DFT results

Crystal, Space group, Functional, Result
ordered Hf0.5Zr1.5Bi, Cmmm, r2SCAN, Fermi-level DOS including spin-orbit effects 0.69 per eV per atom
Ir1 Mg3 Y1, P21/m, r2SCAN, Fermi-level DOS including spin-orbit effects 0.57 per eV per atom; SOC-corrected cohesive energy 3.50 eV/atom